Calculated properties

Zr3Nb2Ge3B [P6_3/mcm] / r²SCAN / magnetic moment 0.0 μB per atom
Bi2ICl [C2/m] / HSE06 / calculated smallest valence-to-conduction band separation at the same k-point 1.30 eV
Li2CaSnS4 [I-42m] / r²SCAN / magnetic moment 0.0 μB per atom
K3I6Br [C2/m] / r²SCAN+rVV10 / magnetic moment 0.0 μB per atom